Calculated properties

Hf2Ta3Sb4 (space group Cm)
functional: hybrid DFT (HSE06)
calculated bandgap energy: 0.00 eV

ScAuAg (space group P4/nmm)
functional: DFT (PBEsol)
calculated bandgap energy: 0.00 eV

Sc6IrAg5 (space group Cmmm)
functional: hybrid DFT (HSE06)
calculated bandgap energy: 0.00 eV

CaBiO2I(100) slab (space group I4mm), 9.9 Å thick film
functional: DFT (PBEsol)
calculated bandgap energy: 0.64 eV

Pt4NiCo5 (space group Cmmm)
functional: PBEsol+DMFT
calculated bandgap energy: 0.00 eV

Sn3Sb2As(100) slab (space group I4/mmm), 8.5 Å thick film
functional: hybrid DFT (HSE06)
calculated bandgap energy: 0.00 eV

Ta3Mo(100) slab (space group C2/m), 9.2 Å thick film
functional: hybrid DFT (HSE06)
calculated bandgap energy: 0.00 eV

Cs2MgCdSbAs (space group I212121)
functional: M06-2X
calculated bandgap energy: 2.94 eV

Mo3N2(10-11) slab (space group R-3c), 4.2 Å thick film
functional: hybrid DFT (HSE06)
calculated bandgap energy: 0.00 eV

FePt2Ni8, (100)-oriented slab, around 12 Å in thickness, indices relative to the ordered structure's axes, outermost Pt exchanged for Pd
functional: HSE12s
calculated bandgap energy: 0.00 eV

HfTi2Ga2(100) slab (space group P4/mbm), 3.6 Å thick film
functional: DFT (r2SCAN)
calculated bandgap energy: 0.00 eV

Pd2GaS3 (space group Cm)
functional: rSCAN
calculated bandgap energy: 0.00 eV

tin sesquiselenide(10-11) slab (space group R-3c), 8.7 Å thick film
functional: N12-SX
calculated bandgap energy: 0.00 eV

Ti4AlSnC2 (space group P-6m2), (11-20) surface, 7.7 Å film
functional: HSE12s
calculated bandgap energy: 0.00 eV

Sc2Au4ZnGa (space group R-3m)
functional: hybrid DFT (HSE06)
calculated bandgap energy: 0.00 eV

MgLa2Al (space group P4/mmm)
functional: hybrid DFT (HSE06)
calculated bandgap energy: 0.00 eV

Ti2Cr(101) slab (space group I4/mmm), 14.5 Å thick film
functional: DFT (r2SCAN)
calculated bandgap energy: 0.00 eV

Fr4Mg2Se3S (space group Cm)
functional: DFT (r2SCAN)
calculated bandgap energy: 2.47 eV

marcasite-type NiSe2 (space group Pnnm), (001) surface, 7.3 Å film
functional: DFT (LDA)
calculated bandgap energy: 0.00 eV

CdSn3Se4 (space group R-3m), (10-10) surface, 4.8 Å film
functional: hybrid DFT (HSE06)
remark: doubtful: the cells may differ in a second way, such as a distortion that only some of them made, so their differences needn't come from the stated change
calculated bandgap energy: 0.76 eV

RbIF(101) slab (space group I4/mmm), 8.1 Å thick film
functional: hybrid DFT (HSE06)
calculated bandgap energy: 2.58 eV

PtNb2Se6 (space group C2/m), two-dimensional (2D) nanosheet, layer count 2
functional: HSE06+D3(BJ)
calculated bandgap energy: 0.00 eV

ZrTiN(001) slab (space group C2/m), 19.7 Å thick film
functional: hybrid DFT (HSE06)
calculated bandgap energy: 0.00 eV

La2NiSn4(010) slab (space group Amm2), 4.5 Å thick film
functional: hybrid DFT (HSE06)
calculated bandgap energy: 0.00 eV

Ba3SrMg2S4Br4 (space group Amm2)
functional: DFT (PBEsol)
calculated bandgap energy: 2.48 eV

Sr4PbSe5(100) slab (space group I4/m), 19.6 Å thick film
functional: DFT (r2SCAN)
calculated bandgap energy: 2.27 eV

Hf2S3Se (space group Pm), two-dimensional (2D) nanosheet, 1-layer
functional: GAM
calculated bandgap energy: 1.11 eV

Rb2NiBr5(100) slab (space group I4mm), 7.4 Å thick film
functional: DFT (PBEsol)
calculated bandgap energy: 0.48 eV

La4YIn5 (space group P4/mmm)
functional: hybrid DFT (HSE06)
calculated bandgap energy: 0.00 eV

RuRhCoAl (space group P3m1), (11-20) surface, 5.4 Å film
functional: HISS
calculated bandgap energy: 0.00 eV

La2NiAgZn(001) slab (space group P21/m), 20.7 Å thick film
functional: DFT (PBEsol)
calculated bandgap energy: 0.00 eV

Ca2CdAsSb (space group Cmc21)
functional: DFT (r2SCAN)
calculated bandgap energy: 1.12 eV